MgRuAs (P4/nmm, tetragonal), point defect v_Ru^{0}, 24-atom simulation cell by r²SCAN → average outward breathing displacement of the defect's nearest neighbours -0.059 Å, maximum atomic displacement in the host lattice 0.224 Å
Hf2TiCu4Si4 (C2/m, monoclinic), point defect Cu_Si^{0} (next to 2 Cu, 4 Hf, 1 Si and 2 Ti), 33-atom simulation cell by r²SCAN+rVV10 → DOS within ~0.4 eV of E_F 0.382 states/eV per atom
Nb4Mo3Rh (Pmmm, orthorhombic), point defect Sc_Nb (next to 4 Mo and 4 Rh), 1 of 16 replaced by r²SCAN → ΔE_sub -0.34 eV
VSiC2 (P3m1), Bi substituting for Si (site 2 of 3), 1 in 12 by vdW-DF-cx → DOS within ~0.4 eV of E_F 0.378 states/eV per atom
LaAg3In2 (P63/mmc, hexagonal), (10-10) face, film 12.4 angstroms in thickness by r²SCAN → average nearest-neighbour interatomic distance 2.928 Å, slab thickness d between the centres of the outermost atoms 11.22 Å, minimum interatomic distance 2.831 Å
IrCoNi4Al6 (I4mm, tetragonal), point defect Co_Ni^{0} (site 1 of 4), supercell size: 24 atoms, reference: pure elements by GGA-PBEsol → defect formation enthalpy ΔH_f 0.15 eV
IrAu8 (I4/mmm, tetragonal), (110) face, film 18.2 angstroms in thickness by BEEF-vdW → E_vac − E_F 5.31 eV
FeGa4Al (I4/mcm, tetragonal), point defect Cd_Al, 1 of 4 replaced by HSE → DOS within ~0.4 eV of E_F 0.307 states/eV per atom, spin polarisation in the vicinity of the Fermi level -21.84 %, cell spin magnetic moment 8.768 μB, largest local magnetic moment (spin contribution) 2.605 μB
Cu2CrS4, neutral Cr vacancy in a sheet, 28-atom cell by r²SCAN → CBM depth below vacuum 5.58 eV
TiAuAl (I4mm, tetragonal) by rVV10+SOC → DOS within ~0.2 eV of E_F 0.551 states/eV per atom, avg. Fermi velocity v_F 3.884 10⁵ m/s
VW4Si10 (Fmmm, orthorhombic) by PET-OMat-S (machine-learned potential) → enthalpy of formation -0.35 eV atom⁻¹
tetragonal PdO (P42/mmc, tetragonal), point defect Li_i^{0}, 32-atom supercell, O-rich conditions by r²SCAN → defect formation enthalpy ΔH_f -0.65 eV